First-principles data

1. tetragonal La2NiSiTe6 in P4/mmm, No. 123: r2SCAN density of states within about 0.2 eV of the Fermi level 0.516 states/eV per atom
2. orthorhombic barium silicide BaSi in Cmcm, No. 63: revPBE density of states within about 0.2 eV of the Fermi level 0.304 states/eV per atom, mean Fermi velocity 3.397 10⁵ m/s
3. orthorhombic barium aluminum silicide Ba3Al2Si2 in Immm, No. 71, +3% biaxial strain in the (010) plane, other dimensions held: PBE+D3 density of states within about 0.2 eV of the Fermi level 0.392 states/eV per atom, energy relative to the unstrained cell 14.35 meV/atom, mean in-plane stress, positive in tension 2.391 GPa
4. rhombohedral strontium nitride Sr2N in R-3m, No. 166: LDA density of states within about 0.2 eV of the Fermi level 0.328 states/eV per atom, mean Fermi velocity 4.548 10⁵ m/s
5. rhombohedral Si5Ge4Sn in R3m, No. 160, at 4 GPa: LDA density of states within about 0.2 eV of the Fermi level 0.095 states/eV per atom
6. tetragonal Hf2CN in P4/mmm, No. 123: WC density of states within about 0.2 eV of the Fermi level 0.221 states/eV per atom, mean Fermi velocity 8.989 10⁵ m/s
7. tetragonal Na2BaNBr in P4/mmm, No. 123, +1% biaxial strain in the (110) plane: PBE+D3(BJ) density of states within about 0.2 eV of the Fermi level 0.305 states/eV per atom
8. cubic intermetallic Mg2AuCd in Fm-3m, No. 225: LDA density of states within about 0.2 eV of the Fermi level 0.276 states/eV per atom, mean Fermi velocity 12.95 10⁵ m/s
9. Li2CdPb in Fm-3m: revPBE density of states within about 0.2 eV of the Fermi level 0.354 states/eV per atom, mean Fermi velocity 10.36 10⁵ m/s
10. orthorhombic hafnium titanium germanide HfTiGe2 in Pmma, No. 51, -0.75% biaxial strain in the (001) plane: LAK density of states within about 0.2 eV of the Fermi level 0.418 states/eV per atom
11. tetragonal Pb4Sb2O in I4/mmm, No. 139: PBEsol (remark: doubtful) density of states within about 0.2 eV of the Fermi level 0.143 states/eV per atom
12. monoclinic chromium iron aluminum antimonide CrFeAlSb in P21, No. 4: PBE (remark: doubtful: the average over energy may be far from the value at the Fermi level itself, and can even change the other way) density of states within about 0.2 eV of the Fermi level 0.567 states/eV per atom, spin polarisation near the Fermi level -34.02 %
13. cubic intermetallic MoRu2Al in Fm-3m, No. 225: r2SCAN density of states within about 0.2 eV of the Fermi level 0.919 states/eV per atom, mean Fermi velocity 2.539 10⁵ m/s
14. WNbSSe3, ultrathin sheet: PBE density of states within about 0.2 eV of the Fermi level 0.622 states/eV per atom
15. HfWTi3C5 in R3m: r2SCAN density of states within about 0.2 eV of the Fermi level 0.203 states/eV per atom
16. rhombohedral intermetallic Ti2Ru4PtAl3 in R3m, No. 160: PBE density of states within about 0.2 eV of the Fermi level 0.349 states/eV per atom